First-principles data

Crystal, Case, Theory, Remark, Fermi-level density of states of cation layer 7 [per eV per cation], Fermi-level density of states of cation layer 8 [per eV per cation]
short-circuited W(110)/HfO2(001)/W(110) capacitor with a polar Pca2_1 film, "8 cation planes thick, bcc W strained to fit the film, abrupt single-domain model, polarization counted from cubic fluorite, polarized from bottom to top, with one O moved from the film's outermost layer into the electrode at the top interface, one per 79 Å², neutral cell, planes counted from the interface that the polarization points away from", r2SCAN+rVV10, not checked against measurements, 0.0086, 0.20